Calculated properties

* AuTc/amorphous ZrO2 stack: r2SCAN meta-GGA (remark: a learned potential made the glass) workfunction of the detached gate metal 4.68 eV, rigid work of separation 0.772 J/m²
* Sc3Ir/amorphous HfO2 stack: r2SCAN meta-GGA (remark: a learned potential made the glass) workfunction of the detached gate metal 3.10 eV, rigid work of separation 3.72 J/m²
* Hf3Ta/amorphous ZrO2 stack: r2SCAN meta-GGA (remark: a learned potential made the glass) workfunction of the detached gate metal 3.55 eV, rigid work of separation 4.70 J/m²
* AlZr/amorphous ZrO2 stack: r2SCAN meta-GGA (remark: a learned potential made the glass) workfunction of the detached gate metal 3.65 eV, rigid work of separation 3.17 J/m²
* Mg3Sn/amorphous HfO2 stack: r2SCAN meta-GGA (remark: a learned potential made the glass) workfunction of the detached gate metal 3.50 eV
* Pt3Mo/amorphous Al2O3 stack: r2SCAN meta-GGA (remark: a learned potential made the glass) workfunction of the detached gate metal 4.88 eV, rigid work of separation 1.57 J/m²